| Compound | Space group | Theory | Reflectivity at 450 nm [%] | Reflectivity at 550 nm [%] | Reflectivity at 633 nm [%] | Reflectivity at 650 nm [%] |
|---|---|---|---|---|---|---|
| VMo2Al | Ama2 | r²SCAN | 59 | 58 | 58 | 58 |
| Cu2ZnGeTe4 | I-42m | r²SCAN+rVV10 | 35 | 33 | 29 | 28 |
| Sc3ZrSn2 | Cmmm | r²SCAN | 43 | 47 | 52 | 52 |
| AcAg2Zn3 | P6/mmm | r²SCAN | 64 | 59 | 60 | 61 |
| Y2Rh3PdGe4 | P-4m2 | r²SCAN | 43 | 48 | 55 | 56 |
| Ba2SrPd | Immm | r²SCAN+rVV10 | 47 | 51 | 53 | 54 |
| Sr3Zn8In3 | Immm | r²SCAN | 69 | 71 | 72 | 72 |
| Ca3Zn2Ga | P4/mmm | r²SCAN | 58 | 54 | 55 | 57 |